Crystal, Space group, System, Method, Remark, Result
Ta4V2Si5, C2/c, "Sb substituting for Si (next to 3 Si, 5 Ta and 2 V), 1 in 20", BEEF-vdW, -, D(E) averaged from about 0.4 eV below to about 0.4 eV above EF 0.574 states/eV per atom
Pu2SOF2, "P-4m2, no. 115", -, DFT (PBEsol), doubtful, D(E) averaged from about 0.4 eV below to about 0.4 eV above EF 1.611 states/eV per atom; spin polarisation in the vicinity of the Fermi level 100 %